formula & symmetry & case & functional & remark & result \\
\hline
Na2MgPbSe4 & I-4 & at 1 GPa & DD-r²SCANH & - & computed band gap E$_g$ 2.53 eV \\
triclinic As$_2$OS$_2$ & No. 1 & - & PBEsol+D3(BJ) & doubtful: it relaxed to a cell whose proportions differ from the given one's by over 8% & hole effective mass (harmonic mean over directions) 0.206 m_0 \\